DFT results

1. 4H-SiC (P63mc) doped with tellurium to 1.3×10²¹ cm⁻³ (2.78% of the carbon sites), periodic array of neutral dopants, site beside 4 Si (hexagonal), at the undoped r2SCAN lattice, site symmetry m, no spin-orbit coupling: LAK on r²SCAN geometries (remark: not checked against measurements; another form is close in energy, and other methods may prefer it; the conduction band edge is ill-defined) shift on doping of the fourth-lowest level into which the conduction band edge splits 0.816 eV, spectral weight of the fourth-lowest level into which the conduction band edge splits 7 %
2. 4H-SiC (P63mc) with Al on 6.25% of the C sites (3.0×10²¹ cm⁻³), periodic array of neutral dopants, site beside 4 Si (hexagonal), at the undoped r2SCAN lattice, site symmetry 3m, no spin-orbit coupling: LAK on r²SCAN geometries (remark: not checked against measurements; another form is close in energy, and other methods may prefer it; the conduction band edge is ill-defined) shift on doping of the fourth-lowest level into which the conduction band edge splits (minority spin) -0.092 eV, spectral weight of the fourth-lowest level into which the conduction band edge splits (minority spin) 11 %, shift on doping of the fifth-lowest level into which the conduction band edge splits (minority spin) 0.215 eV, spectral weight of the fifth-lowest level into which the conduction band edge splits (minority spin) 11 %, shift on doping of the sixth-lowest level into which the conduction band edge splits (minority spin) 0.351 eV, spectral weight of the sixth-lowest level into which the conduction band edge splits (minority spin) 32 %
3. 4H-SiC (P63mc) with Te on 2.08% of the C sites (1.0×10²¹ cm⁻³), periodic array of neutral dopants, site beside 4 Si (hexagonal), at the undoped r2SCAN lattice, site symmetry m, no spin-orbit coupling: DFT-r2SCAN (remark: not checked against measurements; another form is close in energy, and other methods may prefer it; the conduction band edge is ill-defined) shift on doping of the fourth-lowest level into which the conduction band edge splits 0.139 eV, spectral weight of the fourth-lowest level into which the conduction band edge splits 11 %